First-principles data

formula, system, method, remark, result
"vacancy-compensated Ga-doped Pca2₁ Hf0.5Zr0.5O2, Ga on 12.5% of cation sites and vacancies on 3.12% of O sites", "film orientation (111), +2% biaxial strain, Hf14Zr14Ga4O62 simulation cell, one quasi-random structure", r²SCAN+rVV10, the polar phase is strongly distorted, "volume/cation 33.98 Å³; mean anion polar displacement (fluorite reference) 0.155 angstrom; (σ_xx + σ_yy)/2 with z along the plane normal, tensile positive 4.6 GPa"
"Gd:Hf0.5Zr0.5O2 in the antipolar Pbca phase, 6.25 cation% Gd, with compensating V_O on 1.56% of O sites", "coherent with the (001) plane of the polar phase at +3% biaxial strain, in its own most stable orientation, one SQS supercell (Hf15Zr15Gd2O63)", r²SCAN+rVV10, -, "volume/cation 34.72 Å³; (σ_xx + σ_yy)/2 with z along the plane normal, tensile positive 10.2 GPa"
Lu-doped wurtzite AlN with Lu on 33.3% of cation sites, "film orientation (0001), -1% biaxial strain, single quasi-random Al32Lu16N48 supercell, lowest unconstrained path located for switching 48 formula units", r²SCAN+rVV10, -, volume per cation site (TS) 24.44 Å³; transition-state c/a ratio 1.602; theoretical energy band gap (at the transition state) 3.20 eV
hexagonal wurtzite Al0.67Sc0.33N with a cation-site Be fraction of 4.17% and an anion-site O fraction of 4.17%, "0 GPa, one Al30Sc16Be2N46O2 quasirandom supercell, spatially uniform +P to −P switching through P6_3/mmc", r²SCAN+rVV10, -, volume per cation site (TS) 21.80 Å³; transition-state c/a ratio 1.274; theoretical energy band gap (at the transition state) 2.04 eV
polar orthorhombic (Pca21) Hf0.5Zr0.5O2 with Nd on 12.5% of the cation sites and compensating vacancies on 3.12% of the O sites, "stress-free, one quasi-random Hf14Zr14Nd4O62 cell, lowest unconstrained path found for polarization reversal in 32 formula units", r²SCAN+rVV10, 4f levels left out, volume per cation site (TS) 34.72 Å³; theoretical energy band gap (at the transition state) 3.88 eV
"Ca:ZrO2 in the antipolar Pbca phase, 3.12 cation% Ca, with compensating V_O on 1.56% of O sites", "coherent with the (111) plane of the polar phase at 0% biaxial strain, in its own most stable orientation, one SQS supercell (Zr31CaO63)", r²SCAN+rVV10, -, "volume/cation 33.97 Å³; (σ_xx + σ_yy)/2 with z along the plane normal, tensile positive 1.2 GPa"
polar orthorhombic (Pca21) ZrO2 with Y on 6.25% of the cation sites and Ta on 6.25% of the cation sites, "(001) film at +2% biaxial strain, one quasi-random Zr28Y2Ta2O64 cell", r²SCAN+rVV10, -, "volume/cation 35.00 Å³; mean anion polar displacement (fluorite reference) 0.257 angstrom; (σ_xx + σ_yy)/2 with z along the plane normal, tensile positive 7.7 GPa"
Ga-doped wurtzite Al0.67Sc0.33N with Ga on 33.3% of cation sites, "σ = 0, single SQS configuration, Sc16Al16Ga16N48", r²SCAN+rVV10, -, volume/cation 23.74 Å³; ratio of the c to the a lattice parameter 1.556; mean u parameter 0.3899
"Ti-substituted Pca2₁ ZrO2, 6.25% of cation sites", "biaxially strained (+3%) (111) film, single Zr30Ti2O64 SQS, coherent polarization reversal, O-crossing path through Pbcm (cation planes traversed)", r²SCAN+rVV10, the polar phase is strongly distorted, volume per cation site (TS) 34.23 Å³; theoretical energy band gap (at the transition state) 3.39 eV
"Si-substituted Pca2₁ HfO2, 6.25% of cation sites", "film orientation (001), +1% biaxial strain, Hf30Si2O64 simulation cell, one quasi-random structure", r²SCAN+rVV10, the polar phase is strongly distorted, "volume/cation 33.49 Å³; mean anion polar displacement (fluorite reference) 0.187 angstrom; (σ_xx + σ_yy)/2 with z along the plane normal, tensile positive 3.6 GPa"
wurtzite Al0.67Sc0.33N with Be on 2.08% of the cation sites and O on 2.08% of the anion sites, "stress-free, one quasi-random Al31Sc16BeN47O cell, lowest unconstrained path found for polarization reversal in 48 formula units", r²SCAN+rVV10, -, volume per cation site (TS) 23.06 Å³; transition-state c/a ratio 1.498; theoretical energy band gap (at the transition state) 3.15 eV
"P42/nmc tetragonal HfO2, Mg on 3.12% of cation sites, compensating O vacancies on 1.56% of O sites", "coherent with the (111) plane of the polar phase at +1% biaxial strain, in its own most stable orientation, one SQS supercell (Hf31MgO63)", r²SCAN+rVV10, "the tetragonal cell is distorted, and is tetragonal only on average", "volume/cation 33.22 Å³; (σ_xx + σ_yy)/2 with z along the plane normal, tensile positive 1.6 GPa"
"(Ca, Ta)-codoped GaN in the rocksalt structure (16.7% and 8.33% of cation sites, respectively)", "σ = 0, single SQS configuration, Ga36Ca8Ta4N48", r²SCAN+rVV10, -, volume/cation 21.81 Å³
zinc blende GaN with Mg on 8.33% of the cation sites and Si on 8.33% of the cation sites, "stress-free, one quasi-random Ga40Mg4Si4N48 cell", r²SCAN+rVV10, -, volume/cation 22.41 Å³
tetragonal-phase Hf0.5Zr0.5O2 with space group P42/nmc, "coherent with the (011) plane of the polar phase at +1% biaxial strain, in its own most stable orientation, one SQS supercell (Hf16Zr16O64)", r²SCAN+rVV10, -, "volume/cation 33.93 Å³; (σ_xx + σ_yy)/2 with z along the plane normal, tensile positive 3.7 GPa"
antipolar orthorhombic (Pbca) HfO2 with Si on 9.38% of the cation sites, "stress-free, one quasi-random Hf29Si3O64 cell", r²SCAN+rVV10, -, volume/cation 32.35 Å³